Within B3LYP-D4/C-PCM with 12 explicit outer waters, [Co(C6H5N3)(OH)(H2O)4]2+ in water (octahedral, singlet, ligand bound by 1 ring N, protonated at ring N; ligand, in any protonation state: benzotriazole) is found to have a Co–N(ligand ring) bond length (mean) of 1.921 Å, a mean Co–OH bond distance of 1.854 Å, an average Co–OH₂ bond length of 1.944 Å, a number of hydrogen bonds donated to outer-sphere water molecules of 10 and a n_HB accepted from outer-shell waters of 2.